First-principles data

SiOCH, modeled as methylated amorphous SiO2 with 2.8 Si-CH3 and 1.4 OH per nm², reaction [C2H3O2]* + Ru(tmm)(CO)3 → [C2H3O2]Ru(tmm)(CO)2* + CO (Ru(tmm)(CO)3 = tricarbonyl(trimethylenemethane)ruthenium) at a full inhibitor layer of acetic acid (bound by AcOH + OH* → C2H3O2* + H2O; 0.7 per nm²), 1.45 nm² surface unit cell, gas-phase pressure of 10 Pa; transition-state theory on optB88-vdW//r2SCAN+rVV10 (remark: not checked against measurements; an unconfirmed saddle; one patch of a glass that a learned potential made; the slab may have a lower form; with estimated vibrations); log10 k_fwd (k_fwd in s⁻¹, adsorbed reactant) at 250 °C: -5.8